| Crystal | Method | Remark | E_act vs. separately adsorbed reactants [eV] |
|---|---|---|---|
| the reaction cyclo[C(CHCH2)CHCHCHCH]* + O* → cyclo[C(CHCH)CHCHCHCH]* + OH* on Rh(111) | rev-vdW-DF2 | this method missed its lab check | 1.49 |
| the reaction Mo(CH3)Cl3* + H* → MoCl3* + CH4* on Mo(110) | RPBE//rev-vdW-DF2 | a bond is so stretched that an adsorbate may be little more than its pieces; probably too high; only an estimate, as no saddle converged; further bonds break past the saddle | 1.40 |